Simulation summary

formula & case & functional & remark & log10 of the equilibrium fractional coverage by the intact molecule, ignoring reactions (250 °C) \\
\hline
amorphous SiO$_{2}$ surface bearing 4.1 OH groups per nm² & bis(ethylcyclopentadienyl)ruthenium adsorbed on a full inhibitor layer of (diethylamino)trimethylsilane (bound by SiMe3(NEt2) + H* → SiC3H9* + C4H11N; 2.8 per nm²), 1.45 nm² cell, gas at 10 Pa & transition-state theory on HSE06-D3(BJ)//r²SCAN+rVV10 & not checked against measurements; one patch of a glass that a learned potential made; the slab has a lower form; with estimated vibrations & -9.0 \\